According to r2SCAN with semicore states, an O atom (bonded to 2 In and 2 Zn at 1.98 to 2.29 Å) in amorphous 2:1:1 indium-gallium-zinc oxide (no defects, quench #5) (remark: such values missed their lab check; a learned potential made the glass) has a quadrupole coupling C_Q of ¹⁷O of 0.88 MHz.
According to DFT (r2SCAN), an O atom (bonded to 1 In, 1 Ga and 2 Zn; to 1 In, 1 Ga and 1 Zn without the defect; 3.87 Å from the defect) at an O vacancy holding two H (charge +2; as one H on metal and a hydroxyl; the missing O was bonded to 2 In, 1 Ga and 1 Zn; nearest metals Ga at 1.9 Å, Zn at 2.1 Å, In at 2.3 Å, In at 2.5 Å and Zn at 3.3 Å) in a-InGaZnO₄ cooled at a rate of 3 × 10¹² K/s (remark: such values missed their lab check; a learned potential made the glass; the sign means little, as η is near 1) has a quadrupole coupling C_Q of ¹⁷O of 4.11 MHz and a field-gradient asymmetry η of 0.91.
At the HSE06 on r2SCAN geometries level, an O atom (bonded to 3 In; 2.78 Å from the defect) at an O vacancy (charge 0; the missing O was bonded to 2 In and 1 Ga; nearest metals In at 1.7 Å, In at 1.9 Å, Ga at 2.3 Å, In at 3.3 Å and In at 3.7 Å) in amorphous 3:1:2 indium-gallium-zinc oxide (remark: such values missed their lab check; a learned potential made the glass; it may ionize in a larger cell) shows a quadrupole coupling C_Q of ¹⁷O of 5.05 MHz.